First-principles data

We ran HSE06 on r2SCAN geometries on a Ga atom (bonded to 4 O; 3.76 Å from the defect) at an O vacancy (charge 0; the missing O was bonded to 1 In and 2 Ga; nearest metals Ga at 1.7 Å, In at 1.9 Å, Ga at 2.4 Å, In at 3.3 Å and Ga at 3.4 Å) in melt-quenched amorphous InGaZnO₄ (quench rate 3 K/ps) (remark: such values missed their lab check; a learned potential made the glass) and found that its nuclear quadrupole coupling constant C_Q of ⁷¹Ga is -20.1 MHz.